trigonal Cu2Al3 (space group #164), random substitution of aluminum by copper, 10% of Al sites, equivalent to 6.0 per 100 total lattice sites
functional: DFT (PBEsol)
closest Cu···Cu contact: 2.43 Å
shortest Cu–Al distance: 2.39 Å
closest Al···Al contact: 2.71 Å